First-principles data

MoVPt₂Te₈ (space group P2) by rev-vdW-DF2 => density of states within about 0.4 eV of the Fermi level 0.479 states/eV per atom, spin polarisation near the Fermi level -1.97 %, largest spin moment on one atom 0.798 μB
HfRuGe (space group Pnma), +0.5% isotropic strain within the (100) plane by optB88-vdW => density of states within about 0.4 eV of the Fermi level 0.432 states/eV per atom
hafnium dodecaboride (HfB₁₂) (space group Fm-3m) by r²SCAN => density of states within about 0.4 eV of the Fermi level 0.093 states/eV per atom, shear modulus (Hill average) 214.3 GPa, Young's modulus (Hill average) 497.1 GPa, elastic constant C11 447.5 GPa, elastic constant C12 141.2 GPa, elastic constant C44 268.5 GPa
Ta₅WNb₆ (space group Immm) by HSEsol => density of states within about 0.4 eV of the Fermi level 1.032 states/eV per atom
Ba₂CoB₂O₆ (space group R-3m), +1.2% isotropic strain within the (0001) plane by LDA (remark: doubtful: the average over energy may be far from the value at the Fermi level itself, and can even change the other way) => density of states within about 0.4 eV of the Fermi level 0.349 states/eV per atom
MnCr₆Al₆ (space group Immm), at the lattice parameters of MnCr₆Ga₆ by PBEsol => density of states within about 0.4 eV of the Fermi level 0.825 states/eV per atom, largest spin moment on one atom 3.279 μB
Ta3Nb2CrC6 (space group P3m1) by r²SCAN => density of states within about 0.4 eV of the Fermi level 0.305 states/eV per atom, spin polarisation near the Fermi level -2.23 %, largest spin moment on one atom 2.496 μB
IrCoNi2Si8 (space group R-3m), at 6 GPa by r²SCAN+SOC => density of states within about 0.4 eV of the Fermi level 0.172 states/eV per atom
PdSn₃ (space group Cmce), -1% isotropic strain within the (001) plane by r²SCAN => density of states within about 0.4 eV of the Fermi level 0.348 states/eV per atom, energy relative to the unstrained cell 1.836 meV/atom, mean in-plane stress, positive in tension -1.261 GPa
Mg3IrO6 (space group R-3), +2% biaxial strain in the (0001) plane by PBEsol => density of states within about 0.4 eV of the Fermi level 0.621 states/eV per atom, energy relative to the unstrained cell 5.703 meV/atom, mean in-plane stress, positive in tension 4.371 GPa
CGe₁₃Si₂ (space group P3m1) by PBEsol => density of states within about 0.4 eV of the Fermi level 0.089 states/eV per atom
MnRh (space group Pm-3m), spins parallel by LDA => density of states within about 0.4 eV of the Fermi level 0.836 states/eV per atom, spin polarisation near the Fermi level 62.79 %, largest spin moment on one atom 3.279 μB [expt.: MnRh (tetragonal CuAu (L1_0) type, P4/mmm): ordered moment 2.3 μB (for Mn, 77 K, neutron diffraction)]
Sc₈AsP₃Te₄ (space group R-3m) by HSE06 => density of states within about 0.4 eV of the Fermi level 0.343 states/eV per atom
NbSi₂C₃ (space group P3m1) by PBEsol => density of states within about 0.4 eV of the Fermi level 0.233 states/eV per atom
Sn₄S₅Te₃ (space group P3m1), -1% [1-100] uniaxial strain by PBEsol+D3(BJ) => density of states within about 0.4 eV of the Fermi level 0.289 states/eV per atom
Sn5Pb4Si3 (space group P3m1) by HSE06 => density of states within about 0.4 eV of the Fermi level 0.131 states/eV per atom
Pt₂VMo₂Se₁₀ (space group P-3m1) by r²SCAN+rVV10 => density of states within about 0.4 eV of the Fermi level 0.470 states/eV per atom, spin polarisation near the Fermi level 26.15 %, largest spin moment on one atom 1.544 μB
ZrTiTa₁₂W₂ (space group Fm-3), under uniaxial strain of +3% in the [110] direction, other dimensions fixed by r²SCAN => density of states within about 0.4 eV of the Fermi level 0.915 states/eV per atom, energy relative to the unstrained cell 13.09 meV/atom, uniaxial stress, positive in tension 7.568 GPa
CuGe4 (space group P3121) by r²SCAN => density of states within about 0.4 eV of the Fermi level 0.391 states/eV per atom
Rh3Ni3Ru2Al8 (space group P4/mmm), P4/mmm order with 50% unlike pairs by HSE06 => density of states within about 0.4 eV of the Fermi level 0.242 states/eV per atom
MgZrIrRh (space group P-42m) by LDA => density of states within about 0.4 eV of the Fermi level 0.333 states/eV per atom
Ti₅Cu₆Al (space group Immm), -0.8% isotropic strain within the (010) plane by HSE06 => density of states within about 0.4 eV of the Fermi level 0.441 states/eV per atom, spin polarisation near the Fermi level -0.73 %, largest spin moment on one atom 1.105 μB
AuCu3-type LaPd₃ by PBEsol => density of states within about 0.4 eV of the Fermi level 0.308 states/eV per atom
HfV₂C₂ (space group C2) by r²SCAN => density of states within about 0.4 eV of the Fermi level 0.528 states/eV per atom, energy relative to the Immm order 156.8 meV/atom
PdCo₂PtGe₂ (space group Amm2), at 3 GPa by vdW-DF2 => density of states within about 0.4 eV of the Fermi level 0.685 states/eV per atom, largest spin moment on one atom 1.093 μB
CaYSe₂ (space group Imma) by r²SCAN => density of states within about 0.4 eV of the Fermi level 0.317 states/eV per atom, energy relative to the P4/mmm order -1.272 meV/atom
Co₃Au₃Sn₂ (space group Pm), under uniaxial strain of +2% in the [010] direction, other dimensions fixed by r²SCAN => density of states within about 0.4 eV of the Fermi level 0.562 states/eV per atom, largest spin moment on one atom 1.735 μB
CsMnFeO₆ (space group P-31m) by MS0 (remark: not the ground state) => density of states within about 0.4 eV of the Fermi level 0.456 states/eV per atom, spin polarisation near the Fermi level 40.41 %, largest spin moment on one atom 2.106 μB
NiPt3Si8 (space group Pm-3m) by LAK => density of states within about 0.4 eV of the Fermi level 0.237 states/eV per atom
C₁₀H₈Br₂F₂Sb₂Ni (space group P-1), at the lattice parameters of C₁₀H₈Br₂F₂Sb₂Pt by BEEF-vdW => density of states within about 0.4 eV of the Fermi level 0.147 states/eV per atom, spin polarisation near the Fermi level -13.98 %, largest spin moment on one atom 0.614 μB
In₂Al₆As₇Bi (space group P3m1) by SCAN+rVV10 => density of states within about 0.4 eV of the Fermi level 0.132 states/eV per atom
Co₃Ni₃GeSi₅ (space group Pmm2) by TASK => density of states within about 0.4 eV of the Fermi level 0.291 states/eV per atom, spin polarisation near the Fermi level -28.76 %, largest spin moment on one atom 0.625 μB